With BLYP, we obtain for ordered Sn0.5Ge0.25Si0.25 (Pmm2, No. 25) a volume of 31 Å³ per atom. With DFT-LDA, we obtain for Ni5Al3 (Im-3m, No. 229) a volume of 11 Å³ per atom.